| Formula | Symmetry | System | Theory | Remark | Result |
|---|---|---|---|---|---|
| La2MnGa6 | Fm-3m | (111) surface, 5.1 Å film | PW91 | - | density of states within about 0.2 eV of the Fermi level 0.706 states/eV per atom; spin polarisation near the Fermi level 0.51 %; largest spin moment on one atom 3.259 μB |
| IrPt3 | P4/mmm | (110)-oriented surface, d_slab = 5.9 Å | DFT (PBE) | - | density of states within about 0.2 eV of the Fermi level 1.622 states/eV per atom |
| Ag2CuSn | Pm | (010)-oriented surface, d_slab = 6.9 Å | r2SCAN meta-GGA | doubtful | density of states within about 0.2 eV of the Fermi level 0.324 states/eV per atom |
| 2H-tantalum(IV) sulfide | - | free-standing 2D crystal, 1 layer thick | LDA (VWN) | - | density of states within about 0.2 eV of the Fermi level 0.752 states/eV per atom |
| rhombohedral Sb | R-3m | (0001) surface, 11.0 Å film | DFT-LDA | doubtful | density of states within about 0.2 eV of the Fermi level 0.065 states/eV per atom |
| RuNi3 | Pmmn | (100)-oriented surface, d_slab = 6.2 Å | DFT (PBE) | - | density of states within about 0.2 eV of the Fermi level 1.855 states/eV per atom |
| 4Ha-niobium diselenide | - | free-standing 2D crystal, 4 layers thick | DFT-LDA | - | density of states within about 0.2 eV of the Fermi level 0.874 states/eV per atom |
| 1T-PtSSe | - | - | PBE+D3(BJ) | doubtful | density of states within about 0.2 eV of the Fermi level 0.159 states/eV per atom |